Calculations on the (S$_{P}$ + Mg$_{In}$) complex in ZB indium monophosphide (charge 0, atom: P with 1 Mg at 2.50 Å and 3 In at 2.53 to 2.55 Å, 2.5 Å from the defect) with r2SCAN yield a P Bader charge q (ground state) of -1.06 e and a Δq$_{Bader}$(P) relative to the pristine bulk of -0.24 e.